Computed values

Task: estimate the M05-2X result for MgAgInTe3 in Cm.
Answer: theoretical band gap E_g 3.7 eV

Q: What does rSCAN give for Hf4PbC2As in P-6m2?
A: The DOS within ~0.2 eV of E_F is 0.257 states/eV per atom.

Q: What does DFT-PBEsol give for orthorhombic Al5MoTi6 in Cmmm?
A: The average volume per atom is 16 Å³ per atom.

Q: What does DFT (r2SCAN) give for Nb2WSi3C6 in P3m1 (+2% uniaxial strain along [1-100])?
A: The average volume per atom is 12 Å³ per atom.

Task: estimate the MACE-MPA-0 (machine-learned potential) result for MnCoNbSi2 in I-4m2 (remark: not the ground state).
Answer: Voigt–Reuss–Hill shear modulus 86.71 GPa, Young's modulus (Voigt–Reuss–Hill average) 225.4 GPa, elastic stiffness coefficient c11 273.2 GPa, elastic stiffness coefficient c12 135.8 GPa, elastic stiffness coefficient c13 151.5 GPa and elastic stiffness coefficient c33 266.3 GPa

Q: What does MACE-MPA-0 (machine-learned potential) give for rhombohedral Ga6O in R-3m?
A: The formation energy from the elements is -0.4 eV atom⁻¹.

Task: estimate the mBEEF result for B2 rhodium aluminide ((001)-plane biaxial strain: -1.5%).
Answer: average volume per atom 13 Å³ per atom

Q: What does DFT (r2SCAN) give for orthorhombic Sn2CuBa in Cmcm?
A: The formation energy from the elements is -0.5 eV atom⁻¹.

Task: estimate the PET-OMat-S (machine-learned potential) result for EuLiP in P63/mmc.
Answer: lowest zone-center optical phonon frequency (negative if imaginary) 72.97 cm^-1

Task: estimate the optB86b-vdW result for CHN in I4mm (at 4 GPa).
Answer: theoretical band gap E_g 5.6 eV

Task: estimate the HSE12s result for orthorhombic PtLaSi2 in Cmcm.
Answer: average volume per atom 19 Å³ per atom

Q: What does TM give for Sn2Pb2SeTe3 in Cmmm?
A: The average volume per atom is 31 Å³ per atom.